Computed values

## gaseous Sn(iPr)(NMe2)2, name: bis(dimethylamido)(isopropyl)tin
binary-encounter-Bethe (BEB) theory on G0W0 levels//ωB97X-D3(BJ) results
remark: not checked against measurements
total electron ionization cross section at 50 eV: 30.5 Å²
total electron ionization cross section at 70 eV: 31.7 Å²
total electron ionization cross section at 100 eV: 30.4 Å²
total electron ionization cross section at 200 eV: 23.6 Å²
total electron ionization cross section at 500 eV: 13.6 Å²
total electron ionization cross section at 1000 eV: 8.18 Å²

## gaseous Ru(EtCp), name: (ethylcyclopentadienyl)ruthenium
binary-encounter-Bethe (BEB) theory on G0W0 levels//ωB97X-D3(BJ) results
remark: not checked against measurements
total electron ionization cross section at 50 eV: 27.0 Å²
total electron ionization cross section at 70 eV: 27.9 Å²
total electron ionization cross section at 100 eV: 26.7 Å²
total electron ionization cross section at 200 eV: 20.9 Å²
total electron ionization cross section at 500 eV: 12.1 Å²
total electron ionization cross section at 1000 eV: 7.33 Å²

## gaseous Cu(allyl)2, name: bis(allyl)copper
binary-encounter-Bethe (BEB) theory on G0W0 levels//ωB97X-D3(BJ) results
remark: not checked against measurements
total electron ionization cross section at 50 eV: 18.8 Å²
total electron ionization cross section at 70 eV: 20.1 Å²
total electron ionization cross section at 100 eV: 19.9 Å²
total electron ionization cross section at 200 eV: 16.5 Å²
total electron ionization cross section at 500 eV: 10.3 Å²
total electron ionization cross section at 1000 eV: 6.44 Å²

## gaseous TaF(NH2), name: amidofluorotantalum
binary-encounter-Bethe (BEB) theory on G0W0 levels//ωB97X-D3(BJ) results
remark: not checked against measurements; a ground state's spin is unsure
total electron ionization cross section at 50 eV: 9.60 Å²
total electron ionization cross section at 70 eV: 9.94 Å²
total electron ionization cross section at 100 eV: 9.62 Å²
total electron ionization cross section at 200 eV: 7.71 Å²
total electron ionization cross section at 500 eV: 4.61 Å²
total electron ionization cross section at 1000 eV: 2.82 Å²

## gaseous AlH(nBu), name: butylhydridoaluminium
binary-encounter-Bethe (BEB) theory on G0W0 levels//ωB97X-D3(BJ) results
remark: not checked against measurements
total electron ionization cross section at 50 eV: 15.6 Å²
total electron ionization cross section at 70 eV: 16.0 Å²
total electron ionization cross section at 100 eV: 15.2 Å²
total electron ionization cross section at 200 eV: 11.5 Å²
total electron ionization cross section at 500 eV: 6.57 Å²
total electron ionization cross section at 1000 eV: 3.93 Å²

## gaseous MnH(CO), name: carbonylhydridomanganese
binary-encounter-Bethe (BEB) theory on G0W0 levels//ωB97X-D3(BJ) results
remark: not checked against measurements
total electron ionization cross section at 50 eV: 7.05 Å²
total electron ionization cross section at 70 eV: 7.58 Å²
total electron ionization cross section at 100 eV: 7.63 Å²
total electron ionization cross section at 200 eV: 6.52 Å²
total electron ionization cross section at 500 eV: 4.15 Å²
total electron ionization cross section at 1000 eV: 2.61 Å²

## gaseous Sn(MeCp)2, name: bis(methylcyclopentadienyl)tin
binary-encounter-Bethe (BEB) theory on G0W0 levels//ωB97X-D3(BJ) results
remark: not checked against measurements
total electron ionization cross section at 50 eV: 34.7 Å²
total electron ionization cross section at 70 eV: 35.8 Å²
total electron ionization cross section at 100 eV: 34.1 Å²
total electron ionization cross section at 200 eV: 26.2 Å²
total electron ionization cross section at 500 eV: 15.1 Å²
total electron ionization cross section at 1000 eV: 9.04 Å²

## gaseous Ru(CO)3(NCMe), name: (acetonitrile)tricarbonylruthenium
binary-encounter-Bethe (BEB) theory on G0W0 levels//ωB97X-D3(BJ) results
remark: not checked against measurements
total electron ionization cross section at 50 eV: 21.5 Å²
total electron ionization cross section at 70 eV: 23.1 Å²
total electron ionization cross section at 100 eV: 23.0 Å²
total electron ionization cross section at 200 eV: 18.9 Å²
total electron ionization cross section at 500 eV: 11.5 Å²
total electron ionization cross section at 1000 eV: 7.06 Å²